Simulation summary

crystal & system & theory & remark & result \\
\hline
gaseous Y(NEtMe)2(OH) & name: bis(ethylmethylamido)(hydroxo)yttrium & binary-encounter-Bethe (BEB) theory on Hartree-Fock orbitals with an ωB97M-V threshold & not checked against measurements & total electron impact ionisation cross-section at 8 eV 0.149 Å²; total electron impact ionisation cross-section at 10 eV 0.862 Å²; total electron impact ionisation cross-section at 12 eV 1.74 Å²; total electron impact ionisation cross-section at 15 eV 4.13 Å²; total electron impact ionisation cross-section at 20 eV 9.77 Å²; total electron impact ionisation cross-section at 30 eV 18.1 Å² \\
gaseous GeMe3 & name: trimethylgermanium & binary-encounter-Bethe (BEB) theory on G0W0 levels//ωB97X-D3(BJ) & not checked against measurements & total electron impact ionisation cross-section at 8 eV 0.0851 Å²; total electron impact ionisation cross-section at 10 eV 0.452 Å²; total electron impact ionisation cross-section at 12 eV 1.12 Å²; total electron impact ionisation cross-section at 15 eV 2.56 Å²; total electron impact ionisation cross-section at 20 eV 5.95 Å²; total electron impact ionisation cross-section at 30 eV 10.4 Å² \\
gaseous TiCl(NH2)2 & name: diamidochlorotitanium & binary-encounter-Bethe (BEB) theory on Hartree-Fock orbitals with an ωB97M-V threshold & not checked against measurements & total electron impact ionisation cross-section at 8 eV 0.0262 Å²; total electron impact ionisation cross-section at 10 eV 0.160 Å²; total electron impact ionisation cross-section at 12 eV 0.468 Å² \\
gaseous Mo(EtCp) & name: (ethylcyclopentadienyl)molybdenum & binary-encounter-Bethe (BEB) theory on G0W0 levels//ωB97X-D3(BJ) & not checked against measurements & total electron impact ionisation cross-section at 8 eV 0.790 Å²; total electron impact ionisation cross-section at 10 eV 2.42 Å²; total electron impact ionisation cross-section at 12 eV 4.16 Å²; total electron impact ionisation cross-section at 15 eV 7.44 Å²; total electron impact ionisation cross-section at 20 eV 12.9 Å²; total electron impact ionisation cross-section at 30 eV 20.2 Å² \\
gaseous ZnMe(NEt2) & name: (diethylamido)(methyl)zinc & binary-encounter-Bethe (BEB) theory on G0W0 levels//ωB97X-D3(BJ) & not checked against measurements & total electron impact ionisation cross-section at 8 eV 0.0624 Å²; total electron impact ionisation cross-section at 10 eV 0.458 Å²; total electron impact ionisation cross-section at 12 eV 1.10 Å²; total electron impact ionisation cross-section at 15 eV 3.09 Å²; total electron impact ionisation cross-section at 20 eV 7.34 Å²; total electron impact ionisation cross-section at 30 eV 13.6 Å² \\
gaseous In(OH2) & name: aquaindium & binary-encounter-Bethe (BEB) theory on G0W0 levels//ωB97X-D3(BJ) & not checked against measurements & total electron impact ionisation cross-section at 8 eV 1.94 Å²; total electron impact ionisation cross-section at 10 eV 2.79 Å²; total electron impact ionisation cross-section at 12 eV 3.62 Å²; total electron impact ionisation cross-section at 15 eV 4.63 Å²; total electron impact ionisation cross-section at 20 eV 5.86 Å²; total electron impact ionisation cross-section at 30 eV 7.40 Å² \\
gaseous Sc(NH2)(NEtMe)2 & name: amidobis(ethylmethylamido)scandium & binary-encounter-Bethe (BEB) theory on G0W0 levels//ωB97X-D3(BJ) & not checked against measurements & total electron impact ionisation cross-section at 8 eV 0.0318 Å²; total electron impact ionisation cross-section at 10 eV 0.983 Å²; total electron impact ionisation cross-section at 12 eV 2.33 Å²; total electron impact ionisation cross-section at 15 eV 5.57 Å²; total electron impact ionisation cross-section at 20 eV 12.4 Å²; total electron impact ionisation cross-section at 30 eV 21.8 Å² \\
gaseous AgCp & name: (cyclopentadienyl)silver & binary-encounter-Bethe (BEB) theory on G0W0 levels//ωB97X-D3(BJ) & not checked against measurements & total electron impact ionisation cross-section at 8 eV 0.272 Å²; total electron impact ionisation cross-section at 10 eV 1.34 Å²; total electron impact ionisation cross-section at 12 eV 2.31 Å²; total electron impact ionisation cross-section at 15 eV 4.76 Å²; total electron impact ionisation cross-section at 20 eV 8.75 Å²; total electron impact ionisation cross-section at 30 eV 14.2 Å² \\
gaseous Ti(OH) & name: hydroxotitanium & binary-encounter-Bethe (BEB) theory on G0W0 levels//ωB97X-D3(BJ) & not checked against measurements; a ground state's spin is unsure & total electron impact ionisation cross-section at 8 eV 0.478 Å²; total electron impact ionisation cross-section at 10 eV 1.23 Å²; total electron impact ionisation cross-section at 12 eV 1.95 Å²; total electron impact ionisation cross-section at 15 eV 3.05 Å²; total electron impact ionisation cross-section at 20 eV 4.48 Å²; total electron impact ionisation cross-section at 30 eV 6.06 Å² \\
gaseous ScH(iPr)2 & name: hydridodiisopropylscandium & binary-encounter-Bethe (BEB) theory on G0W0 levels//ωB97X-D3(BJ) & not checked against measurements & total electron impact ionisation cross-section at 8 eV 0.0728 Å²; total electron impact ionisation cross-section at 10 eV 1.23 Å²; total electron impact ionisation cross-section at 12 eV 2.49 Å²; total electron impact ionisation cross-section at 15 eV 5.02 Å²; total electron impact ionisation cross-section at 20 eV 10.3 Å²; total electron impact ionisation cross-section at 30 eV 17.5 Å² \\
gaseous Mo(C6H6) & name: (benzene)molybdenum & binary-encounter-Bethe (BEB) theory on Hartree-Fock orbitals with an ωB97M-V threshold & not checked against measurements & total electron impact ionisation cross-section at 8 eV 1.53 Å² \\